DFT results

- monoclinic HfO2 in P2_1/c, no. 14, complex of a substitutional Al impurity at the Hf site and a substitutional S impurity at the O site (Al_Hf–S_O), charge -1, on the O site with 4 Hf at 2.14 to 2.25 Å: r²SCAN (remark: such values missed their lab check, which had only other elements; the frozen core may make Hf's shifts 10 to 20% too large) initial-state Hf 4f binding-energy shift from the perfect crystal (one atom 3.1 Å from the defect's centre) -0.33 eV, initial-state Hf 4f binding-energy shift from the perfect crystal (one atom 3.2 Å from the defect's centre) -0.49 eV, initial-state Hf 4f binding-energy shift from the perfect crystal (one atom 3.4 Å from the defect's centre) -0.25 eV, initial-state Hf 4f binding-energy shift from the perfect crystal (one atom 3.7 Å from the defect's centre) -0.34 eV, initial-state Hf 4f binding-energy shift from the perfect crystal (one atom 4.1 Å from the defect's centre) -0.38 eV